Calculated properties

## InAlSe3, arsenic substitutional on selenium (next to 3 Al) in a sheet, dopant: As, 4.76%
HSE06 results
calculated E_LUMO − E_HOMO: 0.000 eV

## SrCaCr2O8 (I-4m2, #119)
r2SCAN results
V/N: 14.6 Å³ per atom

## Ba3Hf2ZrO9 (P-3m1, #164), bismuth substitutional on hafnium, 1-in-6 replacement
PET-OMat-S (machine-learned potential) results
substitutional energy: 8.60 eV

## Ga2Al5N7 (R3m, #160), carbon substitutional on nitrogen (site 1 of 7), dopant: C, 4.76%
HSE06 results
calculated E_LUMO − E_HOMO: 0.655 eV

## CoSnF6 (R-3), Cu substituting for Co, 1 in 4
PBEsol+DMFT results
largest long-lived d-shell local moment in the paramagnetic state: 2.920 Bohr magnetons
largest unscreened (instantaneous) d-shell local moment: 2.934 Bohr magnetons

## ScAg2Zn (Cmcm), (001) surface, 9.2 Å film
mTASK results
density of states N(E) averaged over approximately EF ± 0.2 eV: 0.598 states/eV per atom

## IrSn2 (Fm-3m, #225), antimony substitutional on tin, 1-in-16 replacement
AM05 results
remark: doubtful: it includes the strain energy of another functional's geometry
substitutional energy: 0.02 eV

## (010) alpha-Rb2Te surface (Pnma, #62), 8.2 Å thin film
HSE06 results
surface energy per unit area: 0.22 J m-2

## Ti3Ta4SiC4 (P3m1, #156), neutral titanium vacancy defect (site 2 of 3), calculated in a cell of 48 atoms
r2SCAN+SOC results
density of states N(E) averaged over approximately EF ± 0.4 eV: 0.450 states/eV per atom

## Bi2STeI2 (Pm, #6), ultrathin sheet, thickness of 3 layers
r2SCAN+D3(BJ) results
effective mass of electrons: 0.26 m_e

## NbCoB2 (Pnma), (010) surface, 7.9 Å film
rMS-RPBEl results
density of states N(E) averaged over approximately EF ± 0.2 eV: 0.537 states/eV per atom

## LaNiSb (P63/mmc), (11-20) surface, 4.4 Å film
WC results
remark: doubtful: it includes the strain energy of another functional's geometry
surface energy per unit area: 1.21 J m-2

## AgCu2Al4 (R-3m, #166), neutral silver vacancy defect, calculated in a cell of 28 atoms
r2SCAN results
average nearest-neighbor outward relaxation at the defect site: -0.022 Å
maximum host-atom displacement: 0.047 Å

## MnCoS2 (P-4m2, #115), ultrathin sheet, thickness of 3 layers
r2SCAN+rVV10 results
calculated band gap: 0.00 eV

## Ga6N3P2As (Pm, #6), neutral nitrogen vacancy defect (site 1 of 3), calculated in a cell of 24 atoms
HSE12s results
density of states N(E) averaged over approximately EF ± 0.4 eV: 0.087 states/eV per atom

## BaSr3O4 (Pm-3m, #221)
r2SCAN results
unit-cell parameter a: 5.272 Å